Simulation summary

According to HSE06, FeCaTeO6 [P312] (parallel spin alignment) has a largest spin moment on one atom of 1.964 μB.
According to LDA+U, Sr2CrNbO6 [C2/m] (spins ferromagnetic) has a largest spin moment on one atom of 2.695 μB.